formula; space group; functional; theoretical energy gap [eV]
FeIn(BO3)2; R-3; DFT-HSE06; 3.7